compound; space group; functional; result
UCoAs2; P4/nmm, No. 129; HSE06; "electronic density of states near the Fermi level (within about 0.2 eV) 0.318 states/eV per atom; DOS spin polarization near EF 0.33 %; highest spin moment of any atom 1.569 μB"
Sr2AgAuBi2; P-4m2; PBEsol; calculated electronic band gap 0.00 eV